[PET-OMAD-S (machine-learned potential)] LiAg3Br4 (lithium silver bromide) in Pm-3m: transverse elastic wave velocity in the polycrystal = 1.340 km s⁻¹, Debye temperature (elastic) = 159.7 K